Within LAK on r²SCAN geometries, an O atom (bonded to 2 In and 1 Ga; 3.18 Å from the defect) at an O vacancy with one H 2.0 Å away (charge -1; as H on metal; the missing O was bonded to 1 In and 2 Ga; the metals nearest to the vacant site are In at 1.5 Å, Ga at 2.0 Å, Ga at 2.6 Å, Zn at 3.3 Å and Ga at 3.4 Å) in amorphous In-Ga-Zn oxide (In:Ga:Zn = 2:3:1) (remark: such values missed their lab check; a learned potential made the glass; it may ionize in a larger cell; metals trap two of the electrons, and in HSE06 such forms are almost never as stable as charge +1) is found to have a ¹⁷O quadrupole coupling constant (C_Q) of 4.90 MHz.
Within rev-vdW-DF2, NH3* + F* → NH2* + HF* on Al-terminated Ni2Al3(10-11) is found to have a N-H bond length in the transition state (breaking bond) of 1.92 Å, a H-F bond length in the transition state (forming bond) of 0.97 Å, a magnitude of the TS imaginary frequency with the slab atoms held fixed of 69 cm^-1, a net Bader charge of the adsorbate at the transition state of -0.98 e and a ZPE correction to E_a,fwd of -0.07 eV.
A Zn atom (bonded to 5 O; 3.62 Å from the defect) at an O vacancy holding one H (charge -1; as H on metal; the missing O was bonded to 1 Ga and 3 Zn; nearest metals Ga at 1.7 Å, Zn at 1.9 Å, Zn at 2.1 Å, Zn at 2.3 Å and Ga at 3.5 Å) in amorphous Ga-Zn oxide (Ga:Zn = 1:2) was studied in DFT (r2SCAN) (remark: such values missed their lab check; a learned potential made the glass; metals trap two of the electrons, and in HSE06 such forms are almost never as stable as charge +1), where its C_Q (e²qQ/h) of ⁶⁷Zn equals -12.0 MHz and its EFG tensor asymmetry equals 0.25.
Within r²SCAN+rVV10, a surface O atom (bonded to Ti, and to Ti of the adsorbate; accepting an H bond from O; level with the adsorbate-free surface's top heavy atom; one of 2 alike) beside the adsorbed product of the step O-H* + O-Ti(C5Me5)(OMe)2* → (O)2Ti(C5Me5)(OMe)* + MeOH (earlier: Ti(C5Me5)(OMe)3 binds at O-H and loses OMe as MeOH) on hydroxylated anatase TiO2(001) at a terminal OH coverage of 4.7 nm⁻² (adsorbate coverage of 0.78 per nm²) (remark: the real surface's full reconstruction is left out; the product may have lower forms) is found to have an interatomic distance between bonded O and Ti atoms of 1.82 Å, a r(O_surf–Ti_ads) of 1.91 Å and a r(H···A) as hydrogen-bond acceptor from O–H of 1.60 Å.
a shorted metal-ferroelectric-metal structure of Pca2_1 HfO2(001) with W(110) as top and bottom electrodes (8 cation planes thick, bcc W strained to fit the film, abrupt single-domain model, polarization counted from cubic fluorite, with 1/2 N added for each outermost cation at its top interface, polarized toward the top interface) was studied in RPBE on r²SCAN+rVV10 geometries (remark: not checked against measurements), where its top-contact Schottky barrier for electrons minus that of the stoichiometric contact equals -0.34 eV.
The reaction O-Ta(NMe2)4* + OH → O-Ta(NMe2)3(NMeCH2)* + H2O (hydrogen abstraction by a radical; following O-H* + Ta(NMe2)5 → O-Ta(NMe2)4* + HNMe2; the grafted Ta is bonded to one O of the surface) on (101)-oriented alpha-cristobalite SiO2 with a silanol number of 4.9 OH/nm2 (all single silanols) (1.63 nm² surface cell) was studied in r²SCAN+rVV10, where its calculated E_LUMO − E_HOMO of the thin slab before the step (surface states counted) equals 3.81 eV and its calculated E_gap (thin slab, incl. surface states, after reaction, any gas product removed) equals 1.44 eV.
Within HSE06-D3//r²SCAN+rVV10, HNMe2 adsorbed on Ge(111), with one Cl on each top Ge atom (coverage 0.80 per nm², intact) (remark: not checked against measurements; the gap nearly closes, so it's sensitive to the cell and method) is found to have an E_ad (negative values indicate attraction to the surface) of -0.25 eV.
interstitial H in amorphous In-Sn-O with an In/Sn atomic ratio of 9/1 (charge +1, hydroxyl O bonded to In at 2.13, 2.27 and 2.41 Å, next O at 1.84 Å from H) was studied in DFT (r2SCAN) (remark: a learned potential made the glass; this method's wavenumbers just missed their lab check), where its harmonic O–H stretch wavenumber equals 3438 cm^-1, its d(O–H) equals 0.981 Å and its q_Bader(H) equals 0.59 e.
Within r²SCAN+rVV10, a bilayer of GaSe-type GaInS2 (S-Ga-In-S from the bottom) on GaSe-type GaInS2 (S-In-Ga-S from the bottom) sliding from AbbA BccB to AbbA CaaC stacking (stacking sequence read from the bottom up, capital letters denote anions) (remark: not checked against measurements) is found to have an a (constrained to the monolayer lattice constant a_ML) of 3.709 Å, a magnitude of the electrostatic potential step across a lone GaSe-type GaInS2 layer on this lattice of 0.405 V, a change in the electrostatic potential jump, upper minus lower vacuum of 0.5 mV, a magnitude of ΔP_2D/2 on switching (out-of-plane dipole per unit area) of 0.002 pC/m, a layer-layer binding energy of 15.14 meV Å⁻² and a potential energy barrier for sliding one layer over the other of 17.04 meV per unit cell.
Within r²SCAN+rVV10, the band of the W-O stretch of O bonded to Hf and two W (one mode per cell) at the reacting site after the step HfCl4 → HfCl3* + Cl* on W(110)-(2×1)-O surface, 0.5 ML O in threefold hollows (1.1 nm² supercell) (remark: not checked against measurements; the product may have lower forms) is found to have an IR intensity per cell with the field normal to the surface of 5.6 km/mol.
A pair made of substitutional Ta on the Zr site and substitutional Al on the Zr site in monoclinic ZrO2 (charge +1, spin 1/2, about C1 symmetry, nucleus: Zr with 7 O at 2.04 to 2.36 Å, 2.36 Å from the atom with the most spin) was studied in hybrid DFT (HSE06) (remark: a lower, rearranged state exists), where its C_Q(⁹¹Zr) equals -39.1 MHz, its asymmetry parameter of the electric-field-gradient (EFG) tensor equals 0.76, its atomic spin population (Voronoi partitioning) equals -0.009 electrons, its integrated s spin density inside the atomic PAW sphere equals -0.002 electrons, its PAW-sphere p spin population of the atom equals -0.001 electrons and its d-orbital spin population in the atom's PAW sphere equals -0.006 electrons.
Within PBEsol on HSE06 geometries, a pair made of substitutional Sn on the Hf site and substitutional C on the O site in baddeleyite-type HfO2 (charge -1, spin 1/2, on the O site with 4 Hf at a mean 2.20 Å, about C1 symmetry, nucleus: Hf with 6 O at 2.06 to 2.27 Å and 1 C at 2.28 Å, 2.28 Å from the atom with the most spin) (remark: this charge is never the stable one) is found to have an atomic spin population (Voronoi partitioning) of 0.002 electrons.
Within PBEsol on r²SCAN geometries, a recoiling Si atom in SiC [P63mc] (4H polytype, on one of the polytype's inequivalent sites, bonded to 4 C, 192-atom cell at 0 K, kicked along [1 -0.61 -0.39 0.7], 33° from pointing at a bonded neighbour, on a line that passes 0.7 Å from the Si atom 3.0 Å ahead, one trajectory after a recoil of 81 eV) (remark: not checked against measurements) is found to have a maximum potential energy along the trajectory relative to the perfect crystal of 59.68 eV.
An O vacancy with added 2 H (charge +2; 6.8 Å into the amorphous InGaZnO4 from the interface; nearest its centre are H at 0.5 Å, In at 1.8 Å and H at 1.9 Å) in a stack of a-Al2O3/a-InGaZnO4 stack was studied in PBEsol on HSE06 geometries (remark: atoms' shifts narrowly missed their lab check; one small model of the interface; includes a wider rearrangement of the stack; atoms move off their sites), where its In 3d ΔBE due to the defect (initial state, single atom, r = 1.8 Å from the defect centre) equals 0.82 eV, its Zn 2p ΔBE due to the defect (initial state, single atom, r = 2.1 Å from the defect centre) equals 0.90 eV, its O 1s ΔBE due to the defect (initial state, single atom, r = 2.2 Å from the defect centre) equals 1.44 eV, its O 1s ΔBE due to the defect (initial state, single atom, r = 2.6 Å from the defect centre) equals 0.77 eV, its Ga 2p ΔBE due to the defect (initial state, single atom, r = 2.7 Å from the defect centre) equals 0.50 eV and its O 1s ΔBE due to the defect (initial state, single atom, r = 2.7 Å from the defect centre) equals 0.28 eV.
A pair made of substitutional Ti on the Si site and Si on the N site in β-Si3N4 (charge +2, spin 3/2, on the N site with 3 Si at a mean 1.74 Å, about Cs symmetry, nucleus: Si with 4 N at 1.72 to 1.79 Å, 3.5 Å from the atom with the most spin, mean of 2 alike) was studied in hybrid DFT (HSE06) (remark: the ground state is unsure; the isotropic part lacks core polarization), where its smallest-magnitude principal value of the ²⁹Si hyperfine tensor equals -4.90 MHz, its ²⁹Si principal hyperfine coupling constant (intermediate in magnitude) equals -5.06 MHz and its largest-magnitude principal value of the ²⁹Si hyperfine tensor equals -6.43 MHz.
A pair made of an O vacancy and substitutional Zr on the La site in hexagonal La2O3 [P-3m1] (charge 0, spin 1/2, on the O site with 4 La at a mean 2.39 Å, about Cs symmetry, nucleus: O with 1 Zr at 2.06 Å and 3 La at 2.37 to 2.46 Å, 2.06 Å from the atom with the most spin, mean of 2 alike) was studied in DD-PBE0 on HSE06 geometries (remark: this charge is never the stable one), where its ¹⁷O A_iso equals -1.74 MHz, its anisotropic ¹⁷O hyperfine coupling constant b (A∥ = a + 2b) equals -4.08 MHz and its atomic spin population (Voronoi partitioning) equals 0.054 electrons.